compound	symmetry	case	theory	remark	electron affinity [eV]	experiment
cesium potassium sulfide CsKS	F4̄3m	(1 1 0) face, 8.2 Å film	PBE+D3(BJ)	-	1.62	-
MgTe	-	(11-20) film, about 9 Å thick, with S for the outermost Te	LAK	-	2.85	-
2H-SnS2	P-3m1	sheet, 1 layer	revTPSS	-	5.15	SnS2 (P-3m1): electron affinity 4.2 eV
gallium aluminum oxide GaAlO₃	R3m	(112̄0) face, 9.2 Å film	TPSS	-	4.33	-
Ag2HgSiTe4	I-42m	(100) surface, 15.7 Å film	HSEsol	-	4.71	-
LaTaO4	Cmc21	(010) surface, 7.3 Å film	HSE06@PBE	-	2.36	-
Hg₃AsSe₄I	P6₃mc	sheet, 2 layers	revPBE+D3	doubtful	3.66	-
cadmium indium selenide(1 0 1) surface	I4̄2m	5.3 Å film	revTPSS	-	4.42	-
GaBiCS	R3m	sheet, 2 layers	SCAN	doubtful	5.93	-
ordered W₀.₅Mo₀.₅O₃	Pm	sheet, 2 layers	LDA	doubtful	8.46	-
cubic aluminum antimonide(1 1 0) surface	-	13.2 Å film	PBE	-	4.10	electron affinity 3.65 eV (single crystal, (110) face, photoelectric threshold minus gap)
hafnium zirconium tin selenide HfZr₂SnSe₈	C2/m	sheet, 1 layer	r2SCAN+rVV10	-	5.59	-
1T-SnSSe	-	sheet, 1 layer	HSE06	doubtful	5.19	-
Cs₃BrI₂(1 0 0) surface	Cmmm	9.4 Å film	PBE0@PBE	-	0.89	-
β-Si3N4	P63/m	(0001) surface, 7.3 Å film	HSE06	-	3.36	Si3N4 (amorphous): electron affinity 2.1 eV
AlIn₂P₂As(112̄0) surface	P3m1	4.2 Å film	HSE06@PBE	-	3.33	-